Calculated properties

- Pr2CBr (P63/mmc): r2SCAN states at the Fermi level 0.40 per eV per atom
- Sr6Rh5O15 (R32, rhombohedral): r2SCAN electrons per atom (filled shells, Rh 4d) 7.1, band centre from the valence band top (filled shells, Rh 4d) -3.49 eV, electrons per atom (filled shells, O 2p) 5.0, band centre from the valence band top (filled shells, O 2p) -3.73 eV
- CaGaBi2 (P4/mmm): r2SCAN+rVV10 field gradient Vzz (Ca) -0.67 ×10²¹ V/m², field gradient's asymmetry (Ca) 0.00, quadrupole coupling size (Ca) 0.660 MHz, highest NQR line (Ca) 0.141 MHz, field gradient Vzz (Ga) 2.40 ×10²¹ V/m², field gradient's asymmetry (Ga) 0.00
- RbLi2PuCl6 (R-3): r2SCAN+U magnetisation 0.19 T
- Tb5Tl3 (I4/mcm, tetragonal): r2SCAN nearest neighbours (Tb–Tb) 3.12 Å, nearest neighbours (Tl–Tl) 3.12 Å, nearest neighbours (Tb–Tl) 3.15 Å
- HfPd (Cmcm): r2SCAN quadrupole coupling size (Pd) 168 MHz, highest NQR line (Pd) 49.6 MHz
- Co2NbTe3 (P21/m, monoclinic): r2SCAN+rVV10 calculated band gap with spin-orbit coupling 0.00 eV
- MnSO3·3H2O (P212121, orthorhombic): r2SCAN+U+rVV10 electron mass (along a) 1.0 m_e, electron mass (along c) 2.6 m_e, electron mass (along b) 3.6 m_e
- Gd2In (P63/mmc, hexagonal): r2SCAN formation energy -0.5 eV per atom
- WCr3B2 (Fmm2): r2SCAN interband ε2 (0.5 eV) 79, interband ε2 (0.75 eV) 43, interband ε2 (1 eV) 30, interband ε2 (1.25 eV) 28, interband ε2 (1.5 eV) 33, interband ε2 (2 eV) 31
- YScCu2As4 (P4mm, tetragonal): r2SCAN nearest neighbours (Cu–As) 2.48 Å, nearest neighbours (As–As) 2.71 Å, nearest neighbours (Sc–As) 2.87 Å, nearest neighbours (Y–As) 2.92 Å
- ordered Ta0.5Nb0.5Al3 (P4/mmm, tetragonal): r2SCAN quadrupole coupling size (Nb) 67.8 MHz, highest NQR line (Nb) 11.3 MHz